DFT-PBEsol predicts that Sc₂W₂BC₂ (No. 1) (+0.8% biaxial strain in the (001) plane) has a mean atomic volume of 13.2 Å³ per atom.